Calculated properties

ωB97M-V//PBE0-D3(BJ) gives the gas-phase reaction Fe(iPr-amd)2 + H2O → Fe(OH)(iPr-amd) + HiPr-amd (iPr-amd: N,N'-diisopropylacetamidinato) (remark: not checked against measurements) a ΔGr at 500 K and 1 bar of 7 kJ/mol and a ΔGr at 700 K and 1 bar of -10 kJ/mol.
ωB97M-V//PBE0-D3(BJ) gives the gas-phase reaction Cu(nacnac)(NCMe) → Cu(nacnac) + MeCN (NCMe: acetonitrile, nacnac: N,N'-dimethyl-2,4-pentanediiminato) (remark: this method missed its lab check) a ΔGr at 500 K and 1 bar of 3 kJ/mol and a ΔGr at 700 K and 1 bar of -27 kJ/mol.
ωB97M-V//PBE0-D3(BJ) gives the gas-phase reaction CoMe(CO)4 → CoMe(CO)3 + CO (remark: this method missed its lab check; a ground state's spin is unsure) a ΔGr at 500 K and 1 bar of 22 kJ/mol and a ΔGr at 700 K and 1 bar of -11 kJ/mol.